DFT results

initially bare Si0.5Ge0.5(100), with buckled dimers (p(2×2)), after adsorbing 13.1 F per nm², lateral cell area of 1.23 nm²
functional: r²SCAN+rVV10
remark: a rebuilt layer, which a real surface needn't reach; from a provisional projection; one random arrangement of the alloy
mean ICOHP of the intact back bonds to Ge, Si before the modification (surface Ge bonded to 1 F of the added atoms): -4.65 eV
mean ICOHP of the intact back bonds to Ge, Si after the modification (surface Ge bonded to 1 F of the added atoms): -5.61 eV